Simulation summary

A Cl atom (in Cl3Zr; bonded to Zr, and to Hf of the surface; one of 2 alike) of the adsorbed product of the step ZrCl4 → ZrCl3* + Cl* on clean m-HfO<sub>2</sub>(-111) (coverage 0.76 per nm²) was studied in HSE06 ΔSCF on r²SCAN+rVV10 geometries (remark: its lab check passed, but had no case like this; the product may have lower forms), where its binding energy E<sub>b</sub> of the chlorine 2p3/2 level with respect to the vacuum level of the surface without adsorbates (calibrated to one measured line) equals 204.49 eV.
the gas-phase ion-pair formation e⁻ + BMe2(OSiMe3) → BMe(OSiMe3)⁺ + CH3⁻ + e⁻ was studied in CCSD(T)//ωB97X-D3(BJ) (remark: not checked against measurements), where its 0 K thermochemical threshold energy equals 9.35 eV.
Within r²SCAN, an In atom (bonded to 4 O; to 5 O without the defect; 2.41 Å from the defect) at interstitial H (charge +1; as a hydroxyl; nearest metals In at 2.4 Å, In at 2.4 Å, In at 3.0 Å, Ga at 3.1 Å and Ga at 3.1 Å) in amorphous In-Ga-O with In:Ga = 2:1 (remark: not checked against measurements; a learned potential made the glass; without the cell's charged background, about 0.2 eV higher per unit of positive charge; with the core hole its sign may differ) is found to have an initial-state chemical shift of the In 1s binding energy from its mean in the defect-free film of 0.35 eV and an initial-state In 1s core-level binding energy shift relative to the same atom in the defect-free structure of -0.17 eV.
An O atom (neighbours Ga at 1.85 Å (which has 5 O), In at 2.11 Å (6 O), In at 2.21 Å (7 O), In at 2.26 Å (5 O)) in amorphous In-Ga-O with In:Ga = 3:1 (defect-free, quenched sample 8) was studied in r²SCAN ΔSCF (remark: not checked against measurements; a learned potential made the glass), where its O 1s binding energy relative to the average for oxygen in the defect-free film equals 0.27 eV.